Simulation summary

interstitial O near SiO2 on Si-strained Si0.75Ge0.25(001), 1.9 Å into the amorphous SiO2 from interface 1, bonded to 1 Ge + 2 Si at charge +1, bonded to 2 Si at charge -2, Fermi level at the VBM of Si0.75Ge0.25, against O2 molecules by HSE06 (remark: one site in one model; not converged with the cell's size; not checked against measurements) => ΔHf (q = -2) -0.87 eV
MgO [Fm-3m], Fe on Mg's site, charge 0, spin 2, about C2h symmetry, nucleus: Mg with 6 O at 2.06 to 2.11 Å, 4.21 Å from the atom with the most spin, mean of 4 alike by PBEsol on HSE06 geometries (remark: the isotropic part lacks core polarization) => ²⁵Mg Fermi contact term a_iso -0.70 MHz, ²⁵Mg axial hyperfine parameter b (A∥ = a + 2b) -0.11 MHz
amorphous oxide of Ga and Zn in the atomic ratio 5:1, H atom (no metal; nearest O at 2.08 and 2.44 Å) with the most spin in its sphere at interstitial H (charge 0; as unbonded H; nearest metals Zn at 2.4 Å, Ga at 2.6 Å, Ga at 2.7 Å, Ga at 2.7 Å and Ga at 2.8 Å) by r²SCAN (remark: a learned potential made the glass; this form is never the stable one in HSE06) => A_iso(¹H) 1252 MHz, smallest-magnitude principal value of the ¹H hyperfine tensor 1248 MHz, second-strongest principal hyperfine coupling to the hydrogen-1 nucleus 1254 MHz, ¹H hyperfine coupling tensor principal component (largest in magnitude) 1255 MHz
cyclo[CH2CH2CH2CHCH] adsorbed on Al/Ru-terminated RuAl(110) by rev-vdW-DF2 (remark: this method missed its lab check) => energy of adsorption (negative = exothermic) -1.41 eV, E_f (vs. CH4(g), H2(g)) 3.40 eV
(0001)-oriented α-Al2O3 with its surface hydroxylated to 15.3 bridging OH per nm², C atom (in C8H17Cu2N2; bonded to 3 H and C; C-C 1.53 Å; one of 4 alike) of the adsorbed product of the step O-H* + [Cu(iPr-amd)]2 → O-Cu2(iPr-amd)* + HiPr-amd (iPr-amd = N,N'-diisopropylacetamidinato), surface concentration Γ = 0.73 nm⁻² by PBEsol ΔSCF on r2SCAN+rVV10 geometries (remark: not checked against measurements; the product may have lower forms) => core-level C 1s binding-energy shift (relative to C bonded to 3 H and C in gaseous [Cu(iPr-amd)]2, C-C 1.53 Å) -0.68 eV
amorphous In-Ga-Zn oxide (In:Ga:Zn = 2:1:2), O atom (neighbours Ga at 1.81 Å (which has 4 O), Zn at 2.06 Å (3 O), In at 2.44 Å (6 O), In at 2.44 Å (6 O); 3.13 Å from the defect) at an O vacancy with one H 2.1 Å away (charge -1; as H on metal; the missing O was bonded to 3 In and 1 Zn; the metals nearest to the vacant site are Zn at 1.7 Å, In at 1.7 Å, In at 2.1 Å, In at 2.6 Å and Zn at 3.6 Å) by LAK on r2SCAN geometries (remark: such values missed their lab check; a learned potential made the glass; it may ionize in a larger cell; metals trap two of the electrons, and in HSE06 such forms are almost never as stable as charge +1) => ¹⁷O NMR quadrupolar coupling parameter C_Q -2.92 MHz, EFG asymmetry parameter η 0.48
O interstitial in amorphous In-Zn-O (In:Zn = 1:5), mean across sites by HSE06 (relaxed in HSE06) (remark: a learned potential made the glass; not checked against measurements; it may sooner change its charge at most sites; a lower hop is often missed) => lowest single-hop barrier (charge -2, the spare oxide ion moves on) 1.14 eV, lowest single-hop barrier (charge 0, the O-O bond passes to another pair of O) 1.38 eV
platinum dialuminide [Fm-3m], fluorite structure, (111)[-1-12] shear, other stress components relaxed by RPBE (remark: not checked against measurements; in r2SCAN an instability sets in before the peak) => critical engineering shear strain at the stress peak 12.1 %